pristine cobalt (0001) substrate, Si atom (bonded to 3 H and N, and to 3 Co of the surface; one of 2 alike) of intact adsorbed trisilylamine, adsorbate coverage of 1.19 per nm² by RPBE ΔSCF on r2SCAN+rVV10 geometries (remark: not checked against measurements; at best metastable, as a reacted form is lower) -> ΔBE(Si 2p3/2) vs. Si bonded to 3 H and N in SiH3(NSi2H6)(g) (adsorbate-free surface work function added) -1.86 eV
bare monoclinic-phase HfO2 (-111) substrate, Si atom (bonded to 3 H and N, and to O of the surface) of intact adsorbed SiH3(NiPr2), adsorbate coverage of 0.76 per nm² by HSE06 ΔSCF on r2SCAN+rVV10 geometries (remark: not checked against measurements; at best metastable, as a reacted form is lower) -> chemical shift of the silicon 2p3/2 binding energy relative to silicon bound to 3 H and N in SiH3(NiPr2) vapour -0.66 eV
(0001)-oriented hexagonal La2O3 with a hydroxylated surface carrying 10.0 OH sites per nm², Si atom (in Cl2HSi; bonded to H and 2 Cl, and to O of the surface) of reacted SiHCl3 (split into Cl2HSi (on O) and Cl (on La)), adsorbate coverage of 0.83 per nm² by r2SCAN ΔSCF on r2SCAN+rVV10 geometries (remark: not checked against measurements; one of several forms of this termination; the surface is metastable, as it has a lower form; other products may be lower; a little less sure, as it converged slowly) -> Si 2p3/2 XPS peak shift on the binding-energy scale (zero at Si bonded to H and 3 Cl in gas-phase SiHCl3) -3.15 eV, final-state component of the Si 2p3/2 core-level shift (CLS) vs. Si bonded to H and 3 Cl in gas-phase SiHCl3 -1.04 eV
bare θ-TaN(0001), ending in Ta, Si atom (in C4H12NSi; bonded to N and 2 C, and to 2 Ta of the surface) of reacted SiMe3(NMe2) (split into C4H12NSi (on Ta), CH2 (on Ta) and H (on Ta)), adsorbate coverage of 1.12 per nm² by PBEsol ΔSCF on r2SCAN+rVV10 geometries (remark: not checked against measurements; the surface is metastable, as it has a lower form; other products may be lower) -> core-level Si 2p3/2 binding-energy shift (relative to Si bonded to N and 3 C in gaseous SiMe3(NMe2), after adding the adsorbate-free surface's work function) -0.51 eV